{"compound": "in-plane diffusion of Zn in the Σ = 7 (321)[-111] symmetric tilt grain boundary of Rh (fcc)", "method": "r²SCAN", "remark": "this method missed its lab check", "segregation energy from its most stable site in bulk Rh (negative if bound) [eV]": -0.14}